| crystal | symmetry | case | method | substitution energy E_sub [eV] |
|---|---|---|---|---|
| YB4 | P4/mbm, no. 127 | Br replacing B (site 2 of 3), 1 out of 32 | DFT-PBEsol | 6.14 |